ZrSiC2 in P63mc was studied in PBE, where its formation energy equals -0.04 eV per atom.
InAlPBi in R3m ((0001) biaxial strain, ε = -4.5%) was studied in MACE-MPA-0 (machine-learned potential), where its energy relative to the unstrained cell equals 35.41 meV/atom and its mean in-plane stress, positive in tension equals -4.358 GPa.
Within PBE, AlSc3N4 in R-3m is found to have a bulk modulus of 208 GPa.
Within r2SCAN+rVV10, 2H-WS2 ((0001) biaxial strain, ε = -1.5%) is found to have a mean electron effective mass of 0.50 electron masses.
Within PBE0, ZnMg3O4 in R-3m is found to have a calculated smallest direct gap of 5.888 eV.
CdMgNa2 in P63/mmc was studied in r2SCAN (remark: doubtful: it includes the strain energy of another functional's geometry), where its formation energy equals 0.01 eV per atom.
InGaSSe in P-6m2 (-1.5% biaxial strain in the (0001) plane) was studied in PET-OMAD-S+D3(BJ) (machine-learned potential), where its energy relative to the unstrained cell equals 3.613 meV/atom and its mean in-plane stress, positive in tension equals -1.669 GPa.
Within PBE, anti-Ruddlesden–Popper Ca4As2O is found to have a volume of 23.1 Å³ per atom.
Cr2As in P4/nmm ((001) biaxial strain, ε = -2%) was studied in PBE, where its calculated band gap equals 0.00 eV.
Sn2AgNi5 in Amm2 was studied in PBE, where its calculated band gap equals 0.00 eV.
ZrF4 in Ccce was studied in PBEsol (remark: doubtful: it includes the strain energy of another functional's geometry), where its formation energy equals -3.69 eV per atom. In the lab, ZrF4 (monoclinic, C2/c) shows a formation enthalpy of -1911.3 kJ/mol, or -3.9619 eV/atom (298 K).
Within PBE, a nanosheet of As4Se4BrClI2 (uniaxial strain εxx = +0.75%, x ∥ shortest lattice vector) (remark: doubtful: the k-points may have missed a band edge, or a crossing of bands) is found to have a calculated band gap of 1.25 eV.
marcasite-type FeP2 (under biaxial strain of +4.5% in the (001) plane, other dimensions fixed) was studied in LDA, where its calculated smallest direct gap equals 0.585 eV.
SnSi2O6 in C2 was studied in PBEsol, where its lattice constant a equals 9.200 Å, its lattice constant b equals 4.865 Å, its lattice constant c equals 5.679 Å, its density equals 3.539 g/cm³, its mean distance to the nearest neighbour equals 1.660 Å and its β of the conventional cell equals 90.72 °.
Within EAM (force field), Al3Cu in Pm-3m is found to have a volume of 15.6 Å³ per atom.
HfTi2CN2 in I4/mmm was studied in PBEsol, where its lattice constant a equals 3.101 Å, its lattice constant c equals 12.92 Å, its density equals 8.398 g/cm³ and its mean distance to the nearest neighbour equals 2.110 Å.